## (100)-oriented Ga3CuEu surface (I4mm), 6.3 Å film
hybrid DFT (HSE06) results
remark: not the ground state
spin polarisation of the electronic states near the Fermi level: 1.13 %
largest atomic spin magnetic moment: 6.971 μB

## CoRu5 (P-3m1), ruthenium-site silver (site 5 of 5), 10% Ag
hybrid DFT (HSE06) results
remark: doubtful: the run may have ended in a false, metastable or unconverged electronic or spin state
spin polarisation of the electronic states near the Fermi level: -6.13 %
total spin moment ms of the cell: 4.199 μB

## FeNiSnO4 (Imma), Bi substituting for Fe, 1 in 4
r2SCAN+rVV10 results
spin polarisation of the electronic states near the Fermi level: -12.15 %
total spin moment ms of the cell: 4.654 μB
largest atomic spin magnetic moment: 3.377 μB

## Mg7Au (Fm-3m), Mn substituting for Mg (next to 12 Mg), 1 in 56
DFT-PBEsol results
spin polarisation of the electronic states near the Fermi level: -0.74 %
largest atomic spin magnetic moment: 3.441 μB